Simulation summary

BaPtCu (space group No. 187), on the lattice of BaPtZn by r2SCAN meta-GGA -> (ρλ)_ab 15.65 10⁻¹⁶ Ω m², (ρλ)_c 58.53 10⁻¹⁶ Ω m²